First-principles data

bare AlN(10-10), N atom (bonded to 2 H and C, and to Al of the surface; donating an H bond to N) of intact adsorbed aniline, coverage 1.08 per nm² by PBEsol ΔSCF on r2SCAN+rVV10 geometries (remark: not checked against measurements) => core-level N 1s binding-energy shift (relative to N bonded to 2 H and C in gaseous aniline) 0.44 eV
clean amorphous InGaZnO4, N atom (bonded to 2 C and Ta, and to Ga of the surface) of intact adsorbed Ta(NMe2)5, θ = 0.86 nm⁻² by HSE06 ΔSCF on r2SCAN+rVV10 geometries (remark: not checked against measurements; one small patch, and a learned potential made the glass; partly dissociated, with a bond stretched by over 18%; at best metastable, as a reacted form is lower; a bond of the surface opens) => core-level N 1s binding-energy shift (relative to N bonded to 2 C and Ta in gaseous Ta(NMe2)5, 1.45, 1.45 and 1.98 Å from its heavy neighbours) 0.94 eV
clean (110)-oriented RuAl surface, N atom (bonded to 2 C and Hf, and to Ru of the surface; one of 2 alike) of intact adsorbed HfCp(NMe2)3, θ = 1.00 nm⁻² by PBEsol ΔSCF on r2SCAN+rVV10 geometries (remark: not checked against measurements; partly dissociated, with a bond stretched by over 18%; at best metastable, as a reacted form is lower) => core-level N 1s binding-energy shift (relative to N bonded to 2 C and Hf in gaseous HfCp(NMe2)3, after adding the adsorbate-free surface's work function) 0.35 eV
monoclinic HfO2 (P2_1/c), complex of N incorporated on the O sublattice and C incorporated on the O sublattice, charge +1, on the O site with 3 Hf at 2.04 to 2.14 Å, atom: N with 1 C at 1.30 Å and 3 Hf at 2.12 to 2.65 Å, part of the defect by PBEsol ΔSCF on r2SCAN geometries (remark: such values missed their lab check) => core-level N 1s binding-energy shift (relative to N on O's site at charge -1) 2.46 eV